Simulation summary

formula & space group & system & method & remark & result \\
\hline
dissociative electron attachment to gas-phase WCl$_2$Br$_3$ yielding WClBr$_3$⁻ + Cl & - & - & CCSD(T)//ωB97X-D3(BJ) & not checked against measurements; a large triples correction & 0 K thermochemical limit for the reaction 0.29 eV \\
Hf1 O4 Zr1 & Pc, No. 7 & Ti-for-Hf substitution, total magnetization (μB): 1 for q = +1, 0 for q = 0 & HSE06 & the same atoms are lower as another defect; the host itself traps this carrier about as well & E(0/+) - E$_{VBM}$ 0.55 eV; E$_{CBM}$ - E(0/+) 5.07 eV \\
gaseous InCl2(hfac) & - & name: dichloro(hexafluoroacetylacetonato)indium & G0W0@ωB97X-D3(BJ)//ωB97X-D3(BJ) & not checked against measurements & binding energy of occupied level 26, counted from the highest, with levels of like energy grouped 25.2 eV; binding energy of occupied level 27, counted from the highest, with levels of like energy grouped 26.2 eV; binding energy of occupied level 28, counted from the highest, with levels of like energy grouped 26.4 eV; binding energy of occupied level 29, counted from the highest, with levels of like energy grouped 26.5 eV; binding energy of occupied level 30, counted from the highest, with levels of like energy grouped 26.6 eV; binding energy of occupied level 31, counted from the highest, with levels of like energy grouped 33.8 eV \\
vacuum-separated ZrO$_2$ (001) slab containing 6 cation layers and constructed from the monoclinic structure (space group P21/c) & - & Zn-doped on Zr sites in a 2×1 cell, 1 Zn and 1 O vacancy per 54 Å² cell, bare, dopants in the middle layers & PBEsol on r2SCAN+rVV10 geometries & not checked against measurements; the doped film is only metastable & ΔE$_{sol}$ for host + wurtzite ZnO → doped host + monoclinic ZrO$_2$ 1.537 eV per Zn; absolute change on doping in the vacuum-level difference between the two faces 0.20 eV \\
P on Si's site with added H near the interface of nitrided SiO2 on 4H-SiC(11-20) & - & distance 2.2 Å from interface 1 into 4H-SiC & HSE06 & one site in one model; its depth differs with its charge; not checked against measurements & ΔE$_{rxn}$ of passivation by atom exchange with molecular H$_2$ (< 0 if exothermic, mid-gap Fermi level in 4H-SiC) 0.51 eV \\
excess Ag atom in non-crystalline InGaZnO$_4$ & - & charge state q = +1, electron chemical potential at midgap, average over the cells' most stable sites & r2SCAN+rVV10 on r2SCAN geometries & not checked against measurements; a learned potential made the glass & heat of solution relative to bulk Ag -0.10 eV; formation energy with μ_Ag set to the energy of an isolated Ag atom -3.27 eV \\
amorphous Ta$_2$O$_5$ surface at a coverage of 4.7 OH per nm² & - & Cl atom (in ClH2Si; bonded to Si; accepting an H bond from O) of reacted SiH2Cl2 (split into ClH2Si (on O) and Cl (on Ta)), adsorbate coverage of 0.79 per nm² & r2SCAN ΔSCF on r2SCAN+rVV10 geometries & its lab check passed, but had no case like this; one small patch, and a learned potential made the glass; the surface is metastable, as it has a lower form; other products may be lower & Cl 2p3/2 core ionization energy (relative to the vacuum level of the surface with no adsorbate, calibrated using one experimental peak) 204.71 eV \\
C & Fd-3m & Al on C's site next to Mg on C's site, in its lowest form at each charge & HSE06 & - & relaxation volume in charge state -1 with the Fermi level at the valence band maximum 16.5 Å3; relaxation volume ΔV$_{rel}$ of the -1 charge state, Fermi energy at the conduction band edge 15.6 Å3; linear strain dependence of the formation energy under in-plane biaxial tension on (001), defect charge -1, Fermi level pinned at the valence band edge -851 meV/%; rate of change of the formation energy with uniaxial-stress tensile strain along [110], q = -1, Fermi energy at the valence band edge, lowest value over orientations -583 meV/%; upper limit over orientations of the formation energy vs. tensile strain slope, uniaxial stress along [110], charge -1, Fermi energy at the valence band edge -260 meV/% \\
amorphous In-Ga mixed oxide with a molar In-to-Ga ratio of 1:5 & - & Ga atom (neighbours O at 1.85, 1.89 and 1.93 Å; H at 1.55 Å; nearest metal Ga at 3.06 Å; 1.55 Å from the defect) at interstitial H (charge -1; as H on metal; nearest metals Ga at 1.6 Å, Ga at 2.9 Å, In at 3.4 Å, In at 3.4 Å and Ga at 3.5 Å) & HSE06 ΔSCF on r2SCAN geometries & not checked against measurements; a learned potential made the glass; usually not the lowest form at this charge; without the cell's charged background, about 0.2 eV higher per unit of positive charge & Ga 2p core-level shift (CLS) from the mean Ga binding energy in the pristine film -0.32 eV \\
monoclinic ZrO$_2$ & P2$_1$/c, No. 14 & Sc-La pair (Sc$_\text{Zr}$–La$_\text{Zr}$), charge -1, spin 1/2, about C1 symmetry, nucleus: Zr with 7 O at 2.02 to 2.37 Å, 2.09 Å from the atom with the most spin & PBEsol on HSE06 geometries & this charge is never the stable one; the isotropic part is numerically unsure by about 3 MHz; the isotropic part lacks core polarization & isotropic hyperfine parameter a for zirconium-91 9.46 MHz \\
luzonite Ga$_3$AlAs$_4$ & P$\bar{4}$3m, No. 215 & Si-for-Ga substitution, ordered phase of the alloy & DD-RSH-CAM & - & nearest-neighbour Si–As distance, charge state +1 2.38 angstrom; Si off-site displacement, q = +1 0.01 angstrom; nearest-neighbour Si–As distance, charge state 0 2.39 angstrom; Si off-site displacement, q = 0 0.03 angstrom \\
post-reactive complex for MoCl$_5$ + Al(C$_2$H$_5$)$_3$ → Mo(C$_2$H$_5$)Cl$_4$ + Al(C$_2$H$_5$)$_2$Cl (ligand exchange, gas phase) & - & doublet spin state & ωB97X-D3(BJ) & - & Al-Cl bond distance (bond that forms during the reaction) 2.26 angstrom; Mayer bond index of the Al-Cl bond that the reaction creates 0.66 \\
pristine Ta(110) & - & ordered monolayer of the carboxylic acid C7H6O2 (R-COOH → RCOO* + ½ H2, R = phenyl), Γ = 5.21 molecules nm⁻², 2/cell & r2SCAN+rVV10 on rev-vdW-DF2 geometries & this kind of calculation missed its lab check; such changes were mostly too negative; a carboxylate has bent over, and binds through its carbon too & coating-induced work function change -1.42 eV \\
anatase TiO2 & I41/amd & Sn on Ti's site, net spin 1 μB at charge +1 and 0 μB at charge 0 & r2SCAN & one charge would lose its carrier to a band; from an extrapolated curve; such values missed their lab check & E(q = +1, R$_{eq}$ of q = 0) − E(q = +1, R$_{eq}$ of q = +1) 0.77 eV; S (q = +1, from the q = 0 geometry) 20 \\
chlorinated monoclinic HfO2(-111), with 2.3 terminal Cl and 6.9 bridging Cl per nm² & - & recoil ejection of O from the surface, kick 25° from the outward normal at a random open azimuth to the O atom, which has 3 O-Hf bonds to the surface and lies 2.20 Å below the highest atom, 1.31 nm² cell at 0 K, one trajectory after a recoil of 11.75 eV & r2SCAN molecular dynamics & - & E$_{kin}$,⊥ of the O atom at 70.94 fs 0.86 eV; E$_{kin}$,⊥ of the O atom at 87.39 fs 0.82 eV; E$_{kin}$,⊥ of the O atom at 104.11 fs 0.80 eV \\
aqueous conversion of [La(C2H3O2)2(H2O)5]⁺ (distorted capped square antiprismatic, singlet, ligand bound by 4 carboxyl O) to [La(C2H3O2)2(H2O)7]⁺ (capped square antiprismatic, singlet, ligand bound by 2 carboxyl O) & - & balanced by liquid water; ligand, in any protonation state: acetate & PBE0-D3(BJ)/SMD//B3LYP-D4 with no outer waters & not checked against measurements & Gibbs energy change under standard-state conditions at 25 °C 12.9 kJ/mol \\
α-cristobalite SiO2(101) with 4.9 single silanols per nm² & - & band of the rock of CH3 bonded to C (the highest in wavenumber of 5 such; 3 modes per cell) at the reacting site after the step O-H* + Hf(OiPr)4 → O-Hf(OiPr)3* + iPrOH, 1.6 nm² cell & rev-vdW-DF2 & not checked against measurements; the product may have lower forms & absolute IR intensity A per cell (E-field perpendicular to the surface) 11 km/mol \\
ZnSe (F-43m) with I on 1.56% of the Se sites (3.4×10²⁰ cm⁻³) & - & periodic array of neutral dopants, at the undoped r2SCAN lattice, no spin-orbit coupling & r2SCAN & not checked against measurements & Fermi level position above the conduction band edge of the undoped host in the rigid-band approximation (RBA) at the same electron count 0.876 eV; N(E$_F$) of the undoped host with rigid bands filled to the same electron concentration 8.8e+20 per eV per cm³ \\
In$_2$O$_3$:Re (Ia-3, [Re] = 9.5×10²⁰ cm⁻³, 3.12% of In sites) & - & uncharged dopants in a regular array, each next to 6 oxygen atoms, r2SCAN lattice as before doping, point symmetry -3 at the dopant, SOC ignored & r2SCAN & the same calculation in HSE06 missed its lab check & E$_F$ − E$_V$ 2.895 eV; increase in the optical gap ΔE$_g$,opt 1.252 eV; conduction-electron optical mass m$_{opt}$ 0.407 m0; unscreened plasma frequency 1.80 eV \\
*HfI$_4$ + *H → *HfI$_3$ + *HI on the mixed Hf/N-terminated HfN(100) surface & - & - & rev-vdW-DF2 & this method missed its lab check; freeing the products takes more than this barrier; a reactant or product has no intact minimum & E$_{TS}$ − E$_{IS}$, with the reactants adsorbed separately as the initial state 2.67 eV \\
Y$_2$Si$_2$O$_7$ glass & - & one Kr atom, at one cell's bottleneck, in a ring of 4 Y, 3 Si and 7 O atoms, centred 0.24 Å from the nearest atom of the undisturbed glass, closest contact Kr to O 2.57 Å & transition-state theory on r2SCAN+rVV10 & not checked against measurements; a learned potential made the glass; bonds of the glass change; a lower path may be missing; uncertain by an order of magnitude or more; a real film may be far more permeable & decadic logarithm of the gas permeability coefficient in mol·m⁻¹·s⁻¹·Pa⁻¹ for that cell at infinite dilution and 25 °C -91.0; decadic logarithm of the gas permeability coefficient in mol·m⁻¹·s⁻¹·Pa⁻¹ for that cell at infinite dilution and 200 °C -62.7; decadic logarithm of the gas permeability coefficient in mol·m⁻¹·s⁻¹·Pa⁻¹ for that cell at infinite dilution and 400 °C -48.4; decadic logarithm of the gas permeability coefficient in mol·m⁻¹·s⁻¹·Pa⁻¹ for that cell at infinite dilution and 900 °C -33.8 \\
gas-phase oxidative addition TaHCp2 + NH3 → TaH2(NH2)Cp2 & - & - & r2SCAN-D4//ωB97X-D3(BJ) & the same calculation in ωB97M-V missed its lab check on activation energies; strong spin-orbit coupling is left out & enthalpy of activation at 298 K (triplet pathway, from separated reactants) 104.0 kJ/mol \\
thermal ALD of Mo on Mo(111) from MoCl5, then Al(CH3)3 & - & doses: 10 Pa for 2 s then 100 Pa for 10 s, with 5 s purges & a mean-field microkinetic model on RPBE//rev-vdW-DF2 (worse than guessing on published processes) & this model missed its lab check; saturation is unsure, as dense layers rebuild the surface; no growth of Mo, with solid C favoured; that may be false, as this functional puts deposition too far uphill & net growth per cycle of molybdenum at a deposition temperature of 100 °C 0.00 atoms/nm²; net growth per cycle of molybdenum at a deposition temperature of 200 °C 0.00 atoms/nm²; net growth per cycle of molybdenum at a deposition temperature of 300 °C 0.00 atoms/nm²; net growth per cycle of molybdenum at a deposition temperature of 400 °C 0.00 atoms/nm² \\
amorphous phase of In-Ga-Zn-O with 3:2:1 cation stoichiometry & - & In atom (bonded to 6 O at 2.10 to 2.52 Å), quenched sample no. 7, free of defects & LAK on r2SCAN geometries & such values missed their lab check, which had only other elements; a learned potential made the glass; the sign means little, as η is near 1 & ¹¹⁵In quadrupole coupling C_Q (eQV_zz/h) -198 MHz \\
an O vacancy near the interface of SiO2 on Si(110) & - & 5.0 Å into the amorphous SiO2 from interface 1, total charge 0, reaction: Si-Si + H2 → Si-H + H-Si & HSE06 & one path at one site in one model; not checked against measurements & energy barrier from the initial state to the transition state 2.05 eV; energy of the transition state relative to the final state 2.62 eV; reaction energy -0.58 eV \\
amorphous In-Ga-Zn oxide (In:Ga:Zn = 1:4:1) & - & O atom (of a hydroxyl; neighbours Ga at 2.03 Å (which has 5 O), In at 2.22 Å (6 O), In at 2.23 Å (5 O); H at 0.963 Å; 0.96 Å from the defect) at interstitial H (charge +1; as a hydroxyl; nearest metals Zn at 2.4 Å, Ga at 2.5 Å, Ga at 2.5 Å, In at 2.7 Å and In at 2.8 Å) & r2SCAN & not checked against measurements; a learned potential made the glass; without the cell's charged background, about 0.2 eV higher per unit of positive charge; with the core hole its sign may differ & O 1s binding energy shift in the initial-state approximation, relative to the O mean in the pristine film 1.17 eV; O 1s binding energy shift without final-state effects, relative to the same atom in the absence of the defect 1.76 eV \\
amorphous phase of Ru$_{30}$Si$_{45}$O$_{25}$ & - & structure obtained by quenching the liquid & PBEsol & its elements have begun to separate, so it may depend on the cell's size; a learned potential made the glass & density of states at the Fermi level 0.28 states/(eV atom) \\
wurtzite GaN & P6$_3$mc, No. 186 & vacancy-Al pair (Va$_\text{Ga}$–Al$_\text{Ga}$), total magnetization (μB): 3 for q = 0, 2 for q = -1 & DD-r2SCAN & the spin is unsure; such values missed their lab check & luminescence band width at 0 K for capture of a hole by the defect with charge -1 0.35 eV \\
clean (111) facet of bixbyite-structured In$_2$O$_3$ & - & surface In atom (bonded to 5 O, and to N of the adsorbate; 1.0 Å below the adsorbate-free surface's top heavy atom; one of 2 alike) beside intact adsorbed HfCp(NMe2)3, adsorbate coverage of 0.56 per nm² & HSE06 ΔSCF on r2SCAN+rVV10 geometries & its lab check passed, but had no case like this; its calibration, in a metal, may not carry over; at best metastable, as a reacted form is lower & In 3d5/2 core ionization energy (relative to the vacuum level of the surface with no adsorbate, calibrated using one experimental peak) 449.49 eV \\
amorphous phase of In-Ga-Zn-O with 2:1:1 cation stoichiometry & - & O atom (bonded to 1 In and 2 Ga; 2.88 Å from the defect) at an O vacancy holding one H (charge -1; as H on metal; the missing O was bonded to 1 In, 1 Ga and 1 Zn; nearest metals Ga at 1.5 Å, In at 1.8 Å, Zn at 2.1 Å, In at 3.6 Å and In at 3.6 Å) & HSE06 on r2SCAN geometries & such values missed their lab check; a learned potential made the glass; it may ionize in a larger cell; metals trap two of the electrons, and in HSE06 such forms are almost never as stable as charge +1 & ¹⁷O quadrupole coupling C_Q (eQV_zz/h) 5.44 MHz \\
zincblende InP & F$\bar{4}$3m, No. 216 & Si-Be pair (Si$_\text{In}$–Be$_\text{In}$), q = 0 & r2SCAN & such values missed their lab check, which had only other elements; one k-point can split like atoms by about 0.3 eV & In 3d binding energy shift relative to defect-free bulk in the initial-state approximation (single atom 4.6 Å from the defect centre) -0.06 eV; initial-state In 3d core-level binding-energy shift relative to the perfect crystal, averaged over 2 atoms 5.4 Å from the defect center -0.08 eV; In 3d binding energy shift relative to defect-free bulk in the initial-state approximation (single atom 6.2 Å from the defect centre) 0.23 eV \\
clean GaP(110) & - & etch step (*P)2(*PF)GaF → the surface without it + GaF(g) (GaF leaving; once the site has reacted with 1 F2), periodic surface cell, 1.25 nm² in area & r2SCAN+rVV10 & - & ΔZPE of reaction with the products at infinite separation -0.08 eV \\